DFT results

Ag4 Ca1 La1 (No. 44)
functional: DFT-r2SCAN
total magnetic moment per atom: 0.0 μ_B/atom

K2Pt(110) [Fm-3m]/Dy2O3(110) [Ia-3]
functional: r2SCAN+rVV10 with HSE06 band edges
remark: 4f levels left out
valence band offset of the film with respect to the substrate: 2.01 eV
conduction band offset of the film with respect to the substrate: -1.66 eV

Mg on InGaP2(001)
functional: DFT-r2SCAN
interface energy: -0.190 J/m²

NiBr2(0001) [R-3m]/Cs2ZrCl6(111) [Fm-3m] stack
functional: r2SCAN+rVV10
ideal work of separation: 0.235 J/m²
d_min (film–substrate): 3.81 Å
interfacial dipole: 0.0399 eV

LaCuOSe(100) [P4/nmm]/Ba2CaWO6(110) [I4/m] stack
functional: r2SCAN+rVV10
ideal work of separation: 1.43 J/m²
d_min (film–substrate): 1.93 Å
interfacial dipole: 0.546 eV

V3B4(110) [Immm]/TiC(100) [Fm-3m] stack
functional: r2SCAN+rVV10
ideal work of separation: 3.80 J/m²
d_min (film–substrate): 2.01 Å
Φ(film) − Φ(substrate): 0.188 eV

ZnSnP2(110) [I-42d]/BeTe(110) [F-43m] stack
functional: r2SCAN+rVV10
ideal work of separation: 1.53 J/m²
d_min (film–substrate): 2.12 Å
interfacial dipole: 0.117 eV

1L GeSe on a RuO2(110) electrode
functional: r2SCAN+rVV10
remark: the sheet didn't stay whole
unrelaxed work of separation W_sep: 1.99 J/m²
interlayer spacing at the contact: 1.72 Å
work function Φ of the contact: 5.50 eV
vacuum level with the sheet relative to that without it: -1.01 eV

BaHBr(001) [P4/nmm]/AgInSe2(101) [I-42d]
functional: r2SCAN+rVV10 with HSE06 band edges
valence band offset of the film with respect to the substrate: -0.588 eV
conduction band offset of the film with respect to the substrate: 2.61 eV

F-43m BN(110) on P3221 SiO2(10-10)
functional: r2SCAN+rVV10
d_min (film–substrate): 1.42 Å
interfacial dipole: -1.57 eV

Cd3Te2S (P3m1)
functional: DFT-r2SCAN
theoretical bandgap: 0.6 eV

a-Si0.7Ba0.3O1.7/GaN gate stack
functional: r2SCAN with hybrid band edges
remark: a learned potential made the glass; this method failed a lab check: barrier for electrons
conduction band offset of the insulator with respect to the semiconductor: 2.88 eV

CuS(0001) [P6_3/mmc]/TaN(11-20) [P-6m2] stack
functional: r2SCAN+rVV10
d_min (film–substrate): 1.96 Å

R-3c IrF3(10-14) on Fm-3m SrF2(110)
functional: r2SCAN+rVV10 with HSE06 band edges
valence band offset of the film with respect to the substrate: 3.41 eV
conduction band offset of the film with respect to the substrate: -2.43 eV

LaNbO4(010) [C2/c]/TiO2(101) [I4_1/amd] stack
functional: r2SCAN+rVV10
ideal work of separation: 1.17 J/m²
d_min (film–substrate): 1.99 Å
interfacial dipole: -1.01 eV

C2/c CaGa4O7(20-1) on P63/mmc BN(0001)
functional: r2SCAN+rVV10 with HSE06 band edges
valence band offset of the film with respect to the substrate: -0.882 eV
conduction band offset of the film with respect to the substrate: -1.91 eV